formula  space group  theory  volume [Å³ per atom]
ordered Ge₀.₇₅Si₀.₂₅  R3m  DFT-r2SCAN  22.1